Q: What does PBEsol give for monoclinic YGaSc4Al4N10 in C2?
A: The formation energy from the elements is -1.5 eV/atom.

Task: estimate the r2SCAN+D4 result for Ba2CuSi2O7 in P-421m.
Answer: formation energy from the elements -2.8 eV/atom

Q: What does PET-OMat-S (machine-learned potential) give for tetragonal Zr3PdZn2 in P4/mmm?
A: The formation energy from the elements is -0.4 eV/atom.

Task: estimate the r2SCAN+D3(BJ) result for monoclinic AsS2 in P21.
Answer: formation energy from the elements -0.2 eV/atom

Task: estimate the AM05 result for orthorhombic AgHgSCl in Pmma.
Answer: formation energy from the elements -0.3 eV/atom

Q: What does AM05 give for triclinic Sn4Ge4SeSTe6 in P-1 (remark: doubtful: it includes the strain energy of another functional's geometry)?
A: The formation energy from the elements is -0.2 eV/atom.

Q: What does PBEsol give for Sr2Ca2MgIn3 in R3m?
A: The formation energy from the elements is -0.4 eV/atom.

Task: estimate the SCAN result for monoclinic Rb4RhO4 in C2/m (remark: doubtful: it includes the strain energy of another functional's geometry).
Answer: formation energy from the elements -1.3 eV/atom